With hybrid DFT (HSE06), we obtain for intermetallic Au2Ag3 (space group R-3m) (in the Ni2Ag3 lattice) a calculated band gap of 0.0 eV.
Calculations on cesium calcium cadmium sulfide (Cs2CaCd2S4) (space group C2/m) with hybrid DFT (HSE06) yield a calculated band gap of 3.0 eV.
Calculations on Al3AsSb2 (space group P3m1) with r2SCAN0 yield a calculated band gap of 1.9 eV.
With DFT (r2SCAN), we obtain for radium cadmium phosphide (RaCd2P2) (space group P-3m1) a calculated band gap of 0.9 eV.
Experiment gives PtS (P42/mmc) an optical gap of 0.8 eV (298 K). Calculations on cooperite (platinum monosulfide) with hybrid DFT (HSE06) yield a calculated band gap of 1.6 eV.
With hybrid DFT (HSE06), we obtain for Ni8Sn (space group I4/mmm) (+3% biaxial strain in the (001) plane) (remark: doubtful: the cell isn't fully relaxed) a calculated band gap of 0.0 eV.
Measurements on Ga2S3 (Cc) find a band gap of 2.8 eV. With DFT (r2SCAN), we obtain for monoclinic gallium sesquisulfide (space group Cc) a calculated band gap of 2.3 eV.
With hybrid DFT (HSE06), we obtain for HfSiC2 (space group Cm) (in the TiSiC2 lattice) (remark: doubtful: a control may not isolate what it is meant to, or may not be quite as described) a calculated band gap of 1.3 eV.
Calculations on Rb2Na2SSe (space group P4mm) with DD-RSH-CAM yield a calculated band gap of 3.0 eV.
Calculations on scandium rhodium nickel boride (ScRh2NiB) (space group P4/mmm) with r2SCAN+SOC yield a calculated band gap of 0.0 eV.
With DFT-PBEsol, we obtain for barium calcium arsenide (BaCa2As2) (space group P-3m1) (in the BaCa2P2 lattice) a calculated band gap of 1.3 eV.
Calculations on copper zinc titanium sulfide (Cu2ZnTiS4) (space group I-42m) with AM05 yield a calculated band gap of 0.6 eV.
With hybrid DFT (HSE06), we obtain for Ti2ZrS5Se (space group Cm) (in the ZrSn2S5Se lattice) a calculated band gap of 1.2 eV.
Calculations on Ga2CuPSe2 (space group I-4m2) with vdW-DF2 yield a calculated band gap of 0.0 eV.
With DFT (LDA), we obtain for CsCl-type potassium hydride ((001)-plane biaxial strain: +2.4%, cell clamped out of plane) a calculated band gap of 1.8 eV.
With evGW@r2SCAN, we obtain for In3AlAs2Sb2 (space group Pmm2) a calculated band gap of 0.6 eV.